Simulation summary

BaGdS₂ in R3̄m, No. 166 by PET-OMat-S (machine-learned potential) => volume 26.9 Å³ per atom
LuBiC₃N₆ in R3, No. 146, (0001) biaxial strain, ε = +2% by HSE06 => unit-cell edge length a 6.606 Å, unit cell dimension c 14.76 Å, theoretical density 4.502 g/cm³, mean nearest-neighbor separation 1.410 Å, smallest first-neighbour distance of nitrogen 1.202 Å, longest center-to-vertex distance in the N coordination polyhedron 1.244 Å
Ar in Im3̄m, No. 229, external pressure of 2 GPa by PET-MAD-S 1.6+D3(BJ) (machine-learned potential) => volume 29.3 Å³ per atom
Sr₄CaHg in P4/mmm, No. 123 by r2SCAN-L => density of states N(E) averaged over approximately E_F ± 0.2 eV 1.231 states/eV per atom